First-principles data

BaLaIr₄Ge₄ (space group P4/mmm) was studied in r2SCAN meta-GGA, where its mean interband ε2 from 800 to 2500 nm equals 17. Within r2SCAN meta-GGA, SrLa₂Rh₂ (space group C2/m) is found to have a mean interband ε2 from 800 to 2500 nm of 25. Sr₂Mg₂In₃ (space group Cmcm) was studied in r2SCAN meta-GGA, where its mean interband ε2 from 800 to 2500 nm equals 21. Y2Pt5Cu5 (space group Pmmm) was studied in r2SCAN meta-GGA, where its mean interband ε2 from 800 to 2500 nm equals 48.